Computed values

Rh2Pt7 (space group P-31m) was studied in r²SCAN+rVV10, where its modulus of rigidity (G) equals 95 GPa and its E equals 253 GPa.